Calculations on the (100) surface of ε-Cu3Sn (space group Pmmn) (4.2 Å film) with DFT (LDA) yield an average nearest-neighbor distance of 2.549 Å, a slab thickness d between the centres of the outermost atoms of 2.613 Å and a minimum interatomic distance of 2.482 Å.
With DFT (PBEsol), we obtain for the (11-20) surface of BaSrF2I2 (space group R-3m) (4.3 Å film) an average nearest-neighbor distance of 2.810 Å, a slab thickness d between the centres of the outermost atoms of 2.499 Å and a minimum interatomic distance of 2.322 Å.
Calculations on ordered Zr0.5Ti0.5O2(001) surface (space group P2/c, No. 13) (7.6 Å film) with DFT (PBEsol) yield an average nearest-neighbor distance of 1.927 Å, a slab thickness d between the centres of the outermost atoms of 6.077 Å and a minimum interatomic distance of 1.802 Å.
Calculations on VSi3C4(11-20) surface (space group P3m1, No. 156) (4.7 Å film) with DFT (PBE) yield an average nearest-neighbor distance of 1.832 Å, a slab thickness d between the centres of the outermost atoms of 3.230 Å and a minimum interatomic distance of 1.780 Å.